Formula & Space group & Case & Method & Remark & Defect formation energy [eV] \\
\hline
Bi$_{2}$LaY & R-3m & neutral Y on the La site, 28-atom host supercell, chemical potentials taken from the elemental phases & HSE06 & doubtful: it includes the strain energy of another functional's geometry & 0.43 \\